According to r²SCAN+U shifted to the HSE06 gap, AmBaCrO6Sr (C2/c) has an absorption coefficient at 589 nm from direct transitions of 17 per μm.
At the r²SCAN level, Au2InPt (I-4m2) shows an electric field gradient Vzz at Pt of 3.38 ×10²¹ V/m² and a ηQ(Pt) of 0.07.
According to r²SCAN with HSE06 band edges, Ba on the Rb site in Be2O10P3Rb (C2/c) has a (-/+) charge transition level above the VBM of 5.52 eV and a (-/+) charge transition level below the CBM of 2.08 eV.
According to r²SCAN, a neutral W vacancy in scheelite-type BaWO4 (I41/a) (W-rich) has a formation energy before relaxation of 19.01 eV.
At the r²SCAN with spin–orbit coupling level, MnNi2Zr2 (Immm) shows a Zr orbital moment for magnetization along the c axis of -0.007 μB, a Mn orbital moment for magnetization along the c axis of 0.012 μB and an orbital magnetic moment of manganese with spins along the b axis of 0.011 μB.
According to r²SCAN, BiF9K3Na2 (P-3m1) has a theoretical Eg^dir of 0.69 eV and a bandgap calculated with spin–orbit coupling (SOC) of 0.59 eV.
According to r²SCAN, AuCuZr (P-6m2) has an electric field gradient Vzz at Au of 25.5 ×10²¹ V/m², a ηQ(Au) of 0.00, an Au quadrupolar coupling constant CQ (absolute value) of 338 MHz and a highest pure quadrupole resonance frequency of gold of 169 MHz.
According to r²SCAN+rVV10, ScSe3 (Cmcm) has a luminous transmittance T_lum for a 10 nm thin film of 49 %.
According to r²SCAN+rVV10 with HSE06 band edges, P-3m1 Mg3Sb2(10-11) on Pnma BiF3(101) (remark: this method missed its lab check) has a conduction band offset (Mg3Sb2 relative to BiF3) of 0.44 eV.
According to DD-RSH-CAM, F on O's site in rutile TiO2 (P42/mnm) (remark: further charges may be stable) has a (0/+) charge transition level below the CBM of 0.73 eV.
At the r²SCAN with spin–orbit coupling level, Ca4N4Ti (P-1) shows a thermoelectric power of the undoped crystal at 900 K of -828 uV/K.
At the r²SCAN level, C4CoHgN4S4 (I-4) shows a √⟨u²⟩ per Cartesian component for Hg at 298 K of 0.198 Å, a √⟨u²⟩ per Cartesian component for Co at 298 K of 0.182 Å, a √⟨u²⟩ per Cartesian component for C at 298 K of 0.183 Å, a √⟨u²⟩ per Cartesian component for N at 298 K of 0.204 Å and a √⟨u²⟩ per Cartesian component for S at 298 K of 0.201 Å.
According to r²SCAN with HSE06 band edges, N on the O site in BaNbO6Sb (P-31c) (growth conditions giving the lowest defect formation energy) has a formation energy at the VBM for charge state +2 of 0.37 eV.
According to r²SCAN+rVV10 shifted to the HSE06 gap, C30H14F10 (P-1) has an absorption coefficient at 589 nm from direct transitions of 15 per μm.
At the r²SCAN with HSE06 band edges level, Na on the Ba site in rocksalt BaO (Fm-3m) (growth conditions giving the lowest defect formation energy) shows a defect formation enthalpy with the Fermi energy at midgap of -0.11 eV.
At the r²SCAN level, a-SiO2/largely crystalline HfO2 with a dipole layer of V oxide dosed at 10.9×10¹⁴ cations cm⁻² (remark: a learned potential made the glass; this method failed its lab check) shows a shift in threshold voltage of -0.652 V and an energy relative to the crystalline oxide, normalised per cation of -0.039 eV.
At the HSE06 level, Cl on the O site in AuO3Se (P-1) (2i site at (0.39, 0.06, 0.82)) shows a (-/0) charge transition level above the VBM of 1.90 eV and a (-/0) charge transition level below the CBM of 0.38 eV.
According to r²SCAN with spin–orbit coupling, Hf6MnCo5 (Cmmm) has a mL(Mn) with spins along the a direction of 0.002 μB.
According to HSE06 with spin–orbit coupling, As4GeHg2Si (I-4) has an undoped electrical conductivity over relaxation time along the a axis at room temperature of 0.054 ×10¹⁸ per Ω m s, an undoped electrical conductivity over relaxation time along the a axis at 600 K of 0.41 ×10¹⁸ per Ω m s, an undoped electrical conductivity over relaxation time along the a axis at 900 K of 1.1 ×10¹⁸ per Ω m s, an intrinsic c-axis conductivity per unit relaxation time (σc/τ) at room temperature of 0.10 ×10¹⁸ per Ω m s, an intrinsic c-axis conductivity per unit relaxation time (σc/τ) at T = 600 K of 0.64 ×10¹⁸ per Ω m s and an intrinsic c-axis conductivity per unit relaxation time (σc/τ) at T = 900 K of 1.5 ×10¹⁸ per Ω m s.
At the r²SCAN+rVV10 level, Zn (0001)/NaCl (001) shows an equilibrium interfacial distance d0 of 3.27 Å.
According to r²SCAN+rVV10, AlLa3O (Cmcm) has a magnetization M of 0.0 μ_B/atom.
At the r²SCAN+rVV10 level, Ba2NiCu2 (R-3m) shows an electric field gradient Vzz at Ba of -5.68 ×10²¹ V/m², a ηQ(Ba) of 0.00, a Ba quadrupolar coupling constant CQ (absolute value) of 32.4 MHz, a highest pure quadrupole resonance frequency of barium of 16.2 MHz, an electric field gradient Vzz at Ni of 2.60 ×10²¹ V/m² and a ηQ(Ni) of 0.00.
At the r²SCAN level, InAlAs2 (110) with a TiFe2 overlayer shows an energy per unit interface area of 0.77 J/m².
At the r²SCAN with spin–orbit coupling level, Fe2Pd6Ag (C2/m) shows an orbital magnetic moment of iron with spins along the b axis of 0.053 μB, an orbital contribution to the Fe magnetic moment with spins oriented along [−0.27 0 1] of 0.055 μB and an orbital contribution to the Ag magnetic moment with spins oriented along [−0.27 0 1] of 0.002 μB.